{"formula": "GaN (gallium nitride)", "case": "oxygen-for-nitrogen substitution (O_N), charge state +1", "xc": "HSE06 hybrid DFT", "shortest O–Ga distance around O (×3) [Å]": 2.03, "harmonic oxygen–gallium stretch constant for the 3 closest gallium atoms [eV/Å²]": 2.3, "distance between O and its 4th closest Ga neighbour [Å]": 2.05, "spring constant along the line from oxygen to the 4th closest gallium atom [eV/Å²]": 1.7}